We ran EAM (force field) on Ti5Pd2 [I4/mmm, tetragonal] (remark: doubtful: it relaxed to a cell whose proportions differ from the given one's by over 8%) and found that its elastic constant C44 is 77.59 GPa and its Poisson's ratio (Hill average) is 0.390. When ScCo2TaO6 [R3, rhombohedral] is calculated with PET-OMat-S (machine-learned potential), the elastic constant C44 is 71.44 GPa, the Poisson's ratio (Hill average) is 0.319, the longitudinal speed of sound in a polycrystal is 6.382 km/s, the transverse speed of sound in a polycrystal is 3.289 km/s and the elastic Debye temperature is 487.9 K. When Mn5C3 [I4/mcm] (on the lattice of Mn5B3) is calculated with DFT-r2SCAN (remark: doubtful: a control may not isolate what it is meant to, or may not be quite as described), the elastic constant C44 is 83.34 GPa and the largest spin moment on one atom is 2.597 μB. When NiNbO3 [R-3c, rhombohedral] is calculated with PET-OMat-S (machine-learned potential), the elastic constant C44 is 109.5 GPa, the Poisson's ratio (Hill average) is 0.335, the longitudinal speed of sound in a polycrystal is 7.010 km/s, the transverse speed of sound in a polycrystal is 3.494 km/s and the elastic Debye temperature is 516.6 K. When Sr2CaPBi [P4/mmm, tetragonal] is calculated with DFT (LDA), the elastic constant C44 is 18.21 GPa, the Poisson's ratio (Hill average) is 0.220, the longitudinal speed of sound in a polycrystal is 3.994 km/s, the transverse speed of sound in a polycrystal is 2.394 km/s and the elastic Debye temperature is 244.3 K. We ran PET-OMat-S (machine-learned potential) on KMg4Bi3 [P4/mmm] and found that its elastic constant C44 is 2.74 GPa and its Poisson's ratio (Hill average) is 0.340. We ran DFT-PBEsol on CoPtF6 [P-31c, trigonal] and found that its elastic constant C44 is 51.56 GPa, its largest spin moment on one atom is 2.581 μB, its Poisson's ratio (Hill average) is 0.297, its longitudinal speed of sound in a polycrystal is 4.161 km/s, its transverse speed of sound in a polycrystal is 2.236 km/s and its elastic Debye temperature is 327.1 K. When Cd2Zn5S7 [R3m, rhombohedral] is calculated with PET-OMat-S (machine-learned potential), the elastic constant C44 is 23.90 GPa, the Poisson's ratio (Hill average) is 0.309, the longitudinal speed of sound in a polycrystal is 4.834 km/s, the transverse speed of sound in a polycrystal is 2.543 km/s and the elastic Debye temperature is 303.0 K. When Co4Pt5Zn [P4/mmm, tetragonal] is calculated with PET-OMat-S (machine-learned potential), the elastic constant C44 is 98.44 GPa, the Poisson's ratio (Hill average) is 0.290, the longitudinal speed of sound in a polycrystal is 4.332 km/s, the transverse speed of sound in a polycrystal is 2.357 km/s and the elastic Debye temperature is 327.1 K. We ran SevenNet-0 (machine-learned potential) on MnAu5Ag2 [I4/mmm] and found that its elastic constant C44 is 4.09 GPa, its Poisson's ratio (Hill average) is 0.476, its longitudinal speed of sound in a polycrystal is 2.776 km/s, its transverse speed of sound in a polycrystal is 0.590 km/s and its elastic Debye temperature is 77.34 K. When HfAgSi2 [P4/nmm, tetragonal] (fixed HfCuSi2 cell) is calculated with DFT-HSE06, the elastic constant C44 is 109.9 GPa, the Poisson's ratio (Hill average) is 0.274, the longitudinal speed of sound in a polycrystal is 5.893 km/s, the transverse speed of sound in a polycrystal is 3.287 km/s and the elastic Debye temperature is 440.2 K. We ran rVV10 on As4SeS2 [R-3m, rhombohedral] and found that its elastic constant C44 is 28.79 GPa and its Poisson's ratio (Hill average) is 0.262.